Calculated properties

With DFT-r2SCAN, we obtain for the Σ9 (114)[1-10] symmetric tilt grain boundary in bcc Mo (pulled along its normal at 0 K with the lateral lattice held, 36-site bicrystal 4.5 Å across at its narrowest with boundaries 14 Å apart, 450 eV cutoff, strain counted from the clean bicrystal's length) a distance between the Mo-Mo neighbours that the load stretches most (at 0% strain) of 3.12 Å and a radius of the largest cavity at a strain of 0%, from its centre to the nearest nucleus of 2.1 Å.